Computed values

## sinoite (Si2N2O), tin at the silicon position (SnSi), global-minimum configuration found for each charge state
HSE06 hybrid DFT results
remark: a doubtful state; not checked against measurements
lowest principal value of the defect elastic dipole, q = -2, Fermi energy at the valence-band maximum (expansion positive): 8.8 eV
middle of the three eigenvalues of the elastic dipole P, charge state q = -2, Fermi level pinned at the VBM, P > 0 for expansion: 16.5 eV
highest elastic dipole principal value for the defect with charge -2, Fermi level at the top of the valence band (expansion positive): 21.9 eV

## beta-Si3N4, vacancy–oxygen defect pair (VSi–ON), global-minimum configuration found for each charge state
HSE06 hybrid DFT results
remark: not checked against measurements
lowest principal value of the defect elastic dipole, q = -3, Fermi energy at the valence-band maximum (expansion positive): -0.4 eV
middle of the three eigenvalues of the elastic dipole P, charge state q = -3, Fermi level pinned at the VBM, P > 0 for expansion: 9.6 eV
highest elastic dipole principal value for the defect with charge -3, Fermi level at the top of the valence band (expansion positive): 11.7 eV

## cubic C (space group #227), vacancy–silicon defect pair (VC–SiC), at the lowest point of the migration energy curve
HSE06 hybrid DFT results
remark: the same calculation in r2SCAN missed its lab check
lowest principal value of the defect elastic dipole, q = -2, Fermi energy at the valence-band maximum (expansion positive): -24.2 eV
middle of the three eigenvalues of the elastic dipole P, charge state q = -2, Fermi level pinned at the VBM, P > 0 for expansion: 25.9 eV
highest elastic dipole principal value for the defect with charge -2, Fermi level at the top of the valence band (expansion positive): 25.9 eV

## monoclinic InGaZnO4 (space group #10), lithium at the zinc position (LiZn), ordered-cation model, ground-state structure for each q
HSE06 hybrid DFT results
remark: the supercell may bias an open shell's anisotropy; not checked against measurements
lowest principal value of the defect elastic dipole, q = +1, Fermi energy at the valence-band maximum (expansion positive): -0.2 eV
middle of the three eigenvalues of the elastic dipole P, charge state q = +1, Fermi level pinned at the VBM, P > 0 for expansion: 2.0 eV
highest elastic dipole principal value for the defect with charge +1, Fermi level at the top of the valence band (expansion positive): 4.9 eV

## wurtzite ZnO (space group P63mc), As on Zn's site, in its lowest form at each charge
r2SCAN meta-GGA results
remark: not checked against measurements
lowest principal value of the defect elastic dipole, q = +1, Fermi energy at the valence-band maximum (expansion positive): 5.5 eV
middle of the three eigenvalues of the elastic dipole P, charge state q = +1, Fermi level pinned at the VBM, P > 0 for expansion: 5.5 eV
highest elastic dipole principal value for the defect with charge +1, Fermi level at the top of the valence band (expansion positive): 10.1 eV

## 4H-SiC, oxygen–oxygen defect pair (OC–OC), global-minimum configuration found for each charge state
r2SCAN meta-GGA results
remark: not checked against measurements
lowest principal value of the force dipole tensor at defect charge q = 0 (positive when it dilates the crystal): -6.7 eV
intermediate eigenvalue of the elastic dipole tensor in charge state 0 (positive for lattice expansion): 4.9 eV
largest principal value of the elastic dipole tensor in charge state 0 (positive for lattice expansion): 16.0 eV

## CaF2-type CoSi2, molybdenum at the cobalt position (MoCo)
RPBE results
remark: not checked against measurements
lowest eigenvalue of the elastic dipole tensor (positive for lattice expansion): 3.2 eV
middle principal value of the elastic dipole tensor P_ij (positive = expands the crystal): 14.7 eV
maximum eigenvalue of the elastic dipole tensor P_ij (positive = expansive): 14.7 eV

## wurtzite AlN (space group P63mc), Re on Al's site, in its lowest form at each charge
HSE06 hybrid DFT results
remark: not checked against measurements
lowest principal value of the force dipole tensor at defect charge q = 0 (positive when it dilates the crystal): 0.4 eV
intermediate eigenvalue of the elastic dipole tensor in charge state 0 (positive for lattice expansion): 8.3 eV
largest principal value of the elastic dipole tensor in charge state 0 (positive for lattice expansion): 8.3 eV

## low quartz (SiO2), vacancy–fluorine defect pair (VO–FO), global-minimum configuration found for each charge state
DD-r2SCAN results
remark: the supercell may bias an open shell's anisotropy; not checked against measurements
lowest principal value of the force dipole tensor at defect charge q = 0 (positive when it dilates the crystal): -7.5 eV
intermediate eigenvalue of the elastic dipole tensor in charge state 0 (positive for lattice expansion): -0.1 eV
largest principal value of the elastic dipole tensor in charge state 0 (positive for lattice expansion): 7.5 eV

## hafnon (HfSiO4), copper at the hafnium position (CuHf), global-minimum configuration found for each charge state
r2SCAN meta-GGA results
remark: the supercell may bias an open shell's anisotropy; not checked against measurements
lowest principal value of the defect elastic dipole, q = -2, Fermi energy at the valence-band maximum (expansion positive): -2.8 eV
middle of the three eigenvalues of the elastic dipole P, charge state q = -2, Fermi level pinned at the VBM, P > 0 for expansion: 0.1 eV
highest elastic dipole principal value for the defect with charge -2, Fermi level at the top of the valence band (expansion positive): 10.1 eV

## wurtzite GaN (space group #186), interstitial rhodium atom (Rh_i), global-minimum configuration found for each charge state
DD-r2SCAN results
remark: not checked against measurements
lowest principal value of the force dipole tensor at defect charge q = 0 (positive when it dilates the crystal): 23.5 eV
intermediate eigenvalue of the elastic dipole tensor in charge state 0 (positive for lattice expansion): 25.2 eV
largest principal value of the elastic dipole tensor in charge state 0 (positive for lattice expansion): 28.6 eV

## diamond cubic Si (space group Fd-3m), As on Si's site next to a vacancy of Si, in the lowest form on its migration path
r2SCAN meta-GGA results
remark: a rival form or path lies close; this method missed its lab check
lowest principal value of the force dipole tensor at defect charge q = 0 (positive when it dilates the crystal): -20.7 eV
intermediate eigenvalue of the elastic dipole tensor in charge state 0 (positive for lattice expansion): -4.8 eV
largest principal value of the elastic dipole tensor in charge state 0 (positive for lattice expansion): 0.9 eV

## orthorhombic HfO2 (space group #29), vacancy–fluorine defect pair (VO–FO), global-minimum configuration found for each charge state
DD-r2SCAN results
remark: the supercell may bias an open shell's anisotropy; not checked against measurements
lowest principal value of the force dipole tensor at defect charge q = 0 (positive when it dilates the crystal): -5.4 eV
intermediate eigenvalue of the elastic dipole tensor in charge state 0 (positive for lattice expansion): -1.1 eV
largest principal value of the elastic dipole tensor in charge state 0 (positive for lattice expansion): 3.2 eV

## face-centered cubic Au, vacancy–zirconium defect pair (VAu–ZrAu), at the lowest point of the migration energy curve
DFT (PBEsol) results
remark: this method missed its lab check
lowest eigenvalue of the elastic dipole tensor (positive for lattice expansion): -4.2 eV
middle principal value of the elastic dipole tensor P_ij (positive = expands the crystal): -4.1 eV
maximum eigenvalue of the elastic dipole tensor P_ij (positive = expansive): -4.1 eV

## α-Al2O3, interstitial tungsten atom (W_i), global-minimum configuration found for each charge state
DD-r2SCAN results
remark: the supercell may bias an open shell's anisotropy; not checked against measurements
lowest principal value of the defect elastic dipole, q = +1, Fermi energy at the valence-band maximum (expansion positive): 28.4 eV
middle of the three eigenvalues of the elastic dipole P, charge state q = +1, Fermi level pinned at the VBM, P > 0 for expansion: 31.3 eV
highest elastic dipole principal value for the defect with charge +1, Fermi level at the top of the valence band (expansion positive): 39.7 eV

## tetragonal MoSi2, lithium at the molybdenum position (LiMo)
r2SCAN meta-GGA results
remark: not checked against measurements
lowest eigenvalue of the elastic dipole tensor (positive for lattice expansion): 1.5 eV
middle principal value of the elastic dipole tensor P_ij (positive = expands the crystal): 1.5 eV
maximum eigenvalue of the elastic dipole tensor P_ij (positive = expansive): 1.6 eV

## cubic MgO (space group #225), vacancy–boron defect pair (VMg–BMg), global-minimum configuration found for each charge state
HSEsol results
remark: the supercell may bias an open shell's anisotropy; not checked against measurements
lowest principal value of the force dipole tensor at defect charge q = 0 (positive when it dilates the crystal): -3.2 eV
intermediate eigenvalue of the elastic dipole tensor in charge state 0 (positive for lattice expansion): 0.0 eV
largest principal value of the elastic dipole tensor in charge state 0 (positive for lattice expansion): 5.8 eV

## beta-Ga2O3 (space group #12), oxygen–hydrogen defect pair (O_i–H_i), global-minimum configuration found for each charge state
r2SCAN meta-GGA results
remark: the pair may not be bound; the supercell may bias an open shell's anisotropy; not checked against measurements
lowest principal value of the defect elastic dipole, q = +2, Fermi energy at the valence-band maximum (expansion positive): 7.7 eV
middle of the three eigenvalues of the elastic dipole P, charge state q = +2, Fermi level pinned at the VBM, P > 0 for expansion: 14.0 eV
highest elastic dipole principal value for the defect with charge +2, Fermi level at the top of the valence band (expansion positive): 18.4 eV

## cubic GaP, vacancy–silicon defect pair (VP–SiGa), global-minimum configuration found for each charge state
r2SCAN meta-GGA results
remark: not checked against measurements
lowest principal value of the force dipole tensor at defect charge q = 0 (positive when it dilates the crystal): -18.0 eV
intermediate eigenvalue of the elastic dipole tensor in charge state 0 (positive for lattice expansion): -7.8 eV
largest principal value of the elastic dipole tensor in charge state 0 (positive for lattice expansion): 1.9 eV

## cassiterite (SnO2), vacancy–aluminum defect pair (VO–AlSn), global-minimum configuration found for each charge state
HSE06 hybrid DFT results
remark: not checked against measurements
lowest principal value of the defect elastic dipole, q = +1, Fermi energy at the valence-band maximum (expansion positive): -20.4 eV
middle of the three eigenvalues of the elastic dipole P, charge state q = +1, Fermi level pinned at the VBM, P > 0 for expansion: -8.7 eV
highest elastic dipole principal value for the defect with charge +1, Fermi level at the top of the valence band (expansion positive): 4.4 eV

## HfZrO4 (space group Pc), interstitial Ge, an ordered alloy, in the lowest form on its migration path
HSE06 hybrid DFT results
remark: a rival form or path lies close; not checked against measurements
lowest principal value of the defect elastic dipole, q = +4, Fermi energy at the valence-band maximum (expansion positive): 15.8 eV
middle of the three eigenvalues of the elastic dipole P, charge state q = +4, Fermi level pinned at the VBM, P > 0 for expansion: 24.8 eV
highest elastic dipole principal value for the defect with charge +4, Fermi level at the top of the valence band (expansion positive): 49.3 eV

## bixbyite In2O3, rhodium at the indium position (RhIn), global-minimum configuration found for each charge state
HSE06 hybrid DFT results
remark: not checked against measurements
lowest principal value of the force dipole tensor at defect charge q = 0 (positive when it dilates the crystal): -7.4 eV
intermediate eigenvalue of the elastic dipole tensor in charge state 0 (positive for lattice expansion): -7.1 eV
largest principal value of the elastic dipole tensor in charge state 0 (positive for lattice expansion): -7.1 eV

## rutile GeO2 (space group #136), vacancy–arsenic defect pair (VO–AsGe), global-minimum configuration found for each charge state
DD-r2SCAN results
remark: the pair may not be bound; not checked against measurements
lowest principal value of the defect elastic dipole, q = +3, Fermi energy at the valence-band maximum (expansion positive): 2.3 eV
middle of the three eigenvalues of the elastic dipole P, charge state q = +3, Fermi level pinned at the VBM, P > 0 for expansion: 6.8 eV
highest elastic dipole principal value for the defect with charge +3, Fermi level at the top of the valence band (expansion positive): 13.1 eV

## A-La2O3, yttrium at the lanthanum position (YLa), global-minimum configuration found for each charge state
HSE06 hybrid DFT results
remark: the supercell may bias an open shell's anisotropy; not checked against measurements
lowest principal value of the defect elastic dipole, q = +1, Fermi energy at the valence-band maximum (expansion positive): -6.0 eV
middle of the three eigenvalues of the elastic dipole P, charge state q = +1, Fermi level pinned at the VBM, P > 0 for expansion: -0.6 eV
highest elastic dipole principal value for the defect with charge +1, Fermi level at the top of the valence band (expansion positive): 0.2 eV